Simulation summary

isolated neutral Ge–Se diatomic system, lowest electronic state found, the interaction energy over the bare nuclei's repulsion
functional: scalar-relativistic r2SCAN
remark: not checked against measurements
screening function (2 Å apart): -0.000634

isolated neutral Ag–Sb diatomic system, lowest electronic state found, the interaction energy over the bare nuclei's repulsion
functional: scalar-relativistic r2SCAN
remark: not checked against measurements
screening function (1.4 Å apart): 0.00188
screening function (1.5 Å apart): 0.00127
screening function (1.6 Å apart): 0.000847
screening function (1.8 Å apart): 0.000333
screening function (2 Å apart): 7.53e-05
screening function (2.2 Å apart): -5.21e-05

an isolated pair of neutral Se and Pt atoms, lowest electronic state found, the interaction energy over the bare nuclei's repulsion
functional: scalar-relativistic r2SCAN
remark: not checked against measurements
screening function (0.35 Å apart): 0.0832
screening function (0.4 Å apart): 0.0653
screening function (0.45 Å apart): 0.0518
screening function (0.5 Å apart): 0.0411
screening function (0.6 Å apart): 0.0258
screening function (0.7 Å apart): 0.0170

isolated neutral K–Tl diatomic system, lowest electronic state found, the interaction energy over the bare nuclei's repulsion
functional: scalar-relativistic r2SCAN
remark: not checked against measurements
screening function (0.7 Å apart): 0.0227
screening function (0.8 Å apart): 0.0157
screening function (0.9 Å apart): 0.0111

an isolated pair of neutral Ni and Cd atoms, lowest electronic state found, the interaction energy over the bare nuclei's repulsion
functional: scalar-relativistic r2SCAN
remark: not checked against measurements
screening function (0.3 Å apart): 0.131
screening function (0.35 Å apart): 0.103
screening function (0.4 Å apart): 0.0818
screening function (0.45 Å apart): 0.0663
screening function (0.5 Å apart): 0.0534
screening function (0.6 Å apart): 0.0336

isolated neutral Mo–Au diatomic system, lowest electronic state found, the interaction energy over the bare nuclei's repulsion
functional: scalar-relativistic r2SCAN
remark: not checked against measurements
screening function (0.35 Å apart): 0.0810
screening function (0.4 Å apart): 0.0636
screening function (0.45 Å apart): 0.0498
screening function (0.5 Å apart): 0.0394
screening function (0.6 Å apart): 0.0258
screening function (0.7 Å apart): 0.0175

isolated neutral C–Te diatomic system, lowest electronic state found, the interaction energy over the bare nuclei's repulsion
functional: scalar-relativistic r2SCAN
remark: not checked against measurements
screening function (1 Å apart): 0.0134
screening function (1.1 Å apart): 0.00912
screening function (1.2 Å apart): 0.00574
screening function (1.3 Å apart): 0.00318
screening function (1.4 Å apart): 0.00131
screening function (1.5 Å apart): -1.53e-05

isolated neutral Cl–Br diatomic system, lowest electronic state found, the interaction energy over the bare nuclei's repulsion
functional: scalar-relativistic r2SCAN
remark: not checked against measurements
screening function (1.8 Å apart): -0.000131
screening function (2 Å apart): -0.000517

an isolated pair of neutral Mg and Al atoms, lowest electronic state found, the interaction energy over the bare nuclei's repulsion
functional: scalar-relativistic r2SCAN
remark: not checked against measurements
screening function (0.1 Å apart): 0.516
screening function (0.125 Å apart): 0.453
screening function (0.15 Å apart): 0.402
screening function (0.2 Å apart): 0.319
screening function (0.25 Å apart): 0.252
screening function (0.3 Å apart): 0.200

isolated neutral N–Cd diatomic system, lowest electronic state found, the interaction energy over the bare nuclei's repulsion
functional: scalar-relativistic r2SCAN
remark: not checked against measurements
screening function (0.45 Å apart): 0.0878
screening function (0.5 Å apart): 0.0723
screening function (0.6 Å apart): 0.0480
screening function (0.7 Å apart): 0.0319
screening function (0.8 Å apart): 0.0217
screening function (0.9 Å apart): 0.0151

isolated neutral Co–Rb diatomic system, lowest electronic state found, the interaction energy over the bare nuclei's repulsion
functional: scalar-relativistic r2SCAN
remark: not checked against measurements
screening function (0.25 Å apart): 0.177
screening function (0.3 Å apart): 0.141
screening function (0.35 Å apart): 0.109
screening function (0.4 Å apart): 0.0856
screening function (0.45 Å apart): 0.0691
screening function (0.5 Å apart): 0.0562

isolated neutral He–Tc diatomic system, lowest electronic state found, the interaction energy over the bare nuclei's repulsion
functional: scalar-relativistic r2SCAN
remark: not checked against measurements; r2SCAN's free Tc atom has a configuration that isn't the lowest in CCSD(T)
screening function (1.2 Å apart): 0.00660
screening function (1.3 Å apart): 0.00468
screening function (1.4 Å apart): 0.00348
screening function (1.5 Å apart): 0.00280
screening function (1.6 Å apart): 0.00225
screening function (1.8 Å apart): 0.00137

isolated neutral He–Pt diatomic system, lowest electronic state found, the interaction energy over the bare nuclei's repulsion
functional: scalar-relativistic r2SCAN
remark: not checked against measurements
screening function (0.1 Å apart): 0.424
screening function (0.125 Å apart): 0.361
screening function (0.15 Å apart): 0.309
screening function (0.2 Å apart): 0.227
screening function (0.25 Å apart): 0.173
screening function (0.3 Å apart): 0.137

isolated neutral S–Fe diatomic system, lowest electronic state found, the interaction energy over the bare nuclei's repulsion
functional: scalar-relativistic r2SCAN
remark: not checked against measurements
screening function (0.5 Å apart): 0.0686
screening function (0.6 Å apart): 0.0477
screening function (0.7 Å apart): 0.0325
screening function (0.8 Å apart): 0.0210
screening function (0.9 Å apart): 0.0138
screening function (1 Å apart): 0.00931

isolated neutral C–Ti diatomic system, lowest electronic state found, the interaction energy over the bare nuclei's repulsion
functional: scalar-relativistic r2SCAN
remark: not checked against measurements; r2SCAN's free Ti atom has a configuration that isn't the lowest in CCSD(T)
screening function (0.6 Å apart): 0.0609
screening function (0.7 Å apart): 0.0391
screening function (0.8 Å apart): 0.0246
screening function (0.9 Å apart): 0.0150
screening function (1 Å apart): 0.00864
screening function (1.1 Å apart): 0.00429

isolated neutral Cu–Ru diatomic system, lowest electronic state found, the interaction energy over the bare nuclei's repulsion
functional: scalar-relativistic r2SCAN
remark: not checked against measurements
screening function (0.3 Å apart): 0.133
screening function (0.35 Å apart): 0.104
screening function (0.4 Å apart): 0.0822
screening function (0.45 Å apart): 0.0661
screening function (0.5 Å apart): 0.0540
screening function (0.6 Å apart): 0.0341